{"formula": "H-passivated Si(100)-2×1 with each dimer atom bonded to one H", "case": "reaction Si-H* + Mo(NMe2)4 → Si-NMe2* + MoH(NMe2)3 (Mo(NMe2)4 = tetrakis(dimethylamido)molybdenum), A = 1.18 nm² per cell", "xc": "HSE06-D3(BJ)//r²SCAN+rVV10", "remark": "r2SCAN+rVV10 missed its lab check on barriers; an electron probably moves on adsorption; from a constrained structure, not a true saddle", "activation barrier from the adsorbed state [eV]": 1.23}
{"formula": "a-SiO2 (4.1 OH/nm²)", "case": "reaction APTES → C9H22NO3Si* + H* (by N-H scission, opening one of the surface's Si-O bonds; APTES = (3-aminopropyl)triethoxysilane), A = 1.45 nm² per cell", "xc": "r²SCAN+rVV10", "remark": "this method missed its lab check on barriers; a lower path may exist; one patch of a glass that a learned potential made; the slab has a lower form", "activation barrier from the adsorbed state [eV]": 1.19, "transition-state energy relative to the separated reactants [eV]": -0.57}